Within r2SCAN, SrCdS2O8 (P-3) is found to have a CBM effective mass of 0.63 m_0.
C16H8S3 (Pmn21) was studied in r2SCAN+rVV10, where its CBM effective mass equals 7.20 m_0.
Within r2SCAN, NbPa2Na3N6 (C2/m) is found to have a CBM effective mass of 1.10 m_0.
Within r2SCAN+U, Li2MnRuO6 (C2) is found to have a CBM effective mass of 4.10 m_0.
VBaTlF6 (P3m1) was studied in r2SCAN+U, where its CBM effective mass equals 37.00 m_0.
Within r2SCAN, NbMgLa2O6 (R-3) is found to have a CBM effective mass of 15.00 m_0.
Within r2SCAN+rVV10, ZrRb2As2 (Ibam) is found to have a CBM effective mass of 1.80 m_0.
SrAg3F6 (Cmmm) was studied in r2SCAN, where its CBM effective mass equals 20.00 m_0.
Within r2SCAN+rVV10, Mo2Te3Se (P3m1) is found to have a CBM effective mass of 0.85 m_0.
Within r2SCAN+rVV10, C4H8Cl3MnN (Cmc21) is found to have a CBM effective mass of 18.00 m_0.
SrGe3S4 (Pm) was studied in r2SCAN, where its CBM effective mass equals 0.33 m_0.
Within r2SCAN+rVV10, manganese disulphide (MnS2) (C2/m) is found to have a CBM effective mass of 0.91 m_0.
Within r2SCAN+rVV10, rhombohedral germanium monotelluride is found to have a CBM effective mass of 0.17 m_0.
Within r2SCAN, AlBiBa2O6 (R-3m) is found to have a CBM effective mass of 0.35 m_0.
MgNaAsO4 (Pnma) was studied in r2SCAN, where its CBM effective mass equals 0.45 m_0.
Within r2SCAN, Lu2BaO4 (Pnma) is found to have a CBM effective mass of 0.60 m_0.
Within r2SCAN+rVV10, HfBa2Te4 (P21/m) is found to have a CBM effective mass of 0.79 m_0.
FeBiBa2Se5 (Pnma) was studied in r2SCAN+rVV10, where its CBM effective mass equals 3.90 m_0.
CrAgRb2S4 (Fddd) was studied in r2SCAN+rVV10, where its CBM effective mass equals 11.00 m_0.
Within r2SCAN+U+rVV10, MnKFrCl4 (P21/m) is found to have a CBM effective mass of 0.46 m_0.
LiTl2CrF6 (Fm-3m) was studied in r2SCAN+U, where its CBM effective mass equals 1.50 m_0.
SnSbO2Br (Cmcm) was studied in r2SCAN, where its CBM effective mass equals 0.35 m_0.
Within r2SCAN, AlCs2P3O10 (P21/c) is found to have a CBM effective mass of 0.52 m_0.
Zn3(PO4)2·8H2O (C2/m) was studied in r2SCAN+rVV10, where its CBM effective mass equals 0.45 m_0.
Ra3TeSe2 (P-3m1) was studied in r2SCAN+rVV10, where its CBM effective mass equals 0.42 m_0.
Within r2SCAN+U, MnP4O11 (P21/c) is found to have a CBM effective mass of 0.54 m_0.
K8P2S (Immm) was studied in r2SCAN+rVV10, where its CBM effective mass equals 0.26 m_0.
GdCsSeS (P63mc) was studied in r2SCAN+rVV10, where its CBM effective mass equals 0.57 m_0.
Within r2SCAN, NaSrAmWO6 (Cm) is found to have a CBM effective mass of 9.00 m_0.
Within r2SCAN+rVV10, NpCe2Cs2S6 (C2/m) is found to have a CBM effective mass of 21.00 m_0.
KAg2AsSe3S (Cm) was studied in r2SCAN+rVV10, where its CBM effective mass equals 0.21 m_0.
MoPaK2O6 (I4/mmm) was studied in r2SCAN, where its CBM effective mass equals 1.30 m_0.